Within rev-vdW-DF2, the hafnium zirconium molybdenum oxide HfZrMo4O16 (space group C2/m) is found to have a mean atomic volume of 15.0 Å³ per atom.

The (100) surface plane of La2SbTe3 (space group P4/nmm) (4.4 Å thin film) was studied in HSE, where its computed energy gap equals 0.00 eV.

A sheet of Fe2Ga2S5 (space group P-3m1) (1 layer) was studied in v2-sregTM (remark: not the ground state), where its largest single-site spin moment (m_max) equals 3.442 Bohr magnetons.

Neutral cobalt on the magnesium site in magnesium cobalt nickel carbide MgCoNi2C (space group P4/mmm) (relative to the pure elements, supercell of 30 atoms) was studied in HSE (remark: doubtful: it includes the strain energy of another functional's geometry), where its formation energy E_f equals -2.92 eV.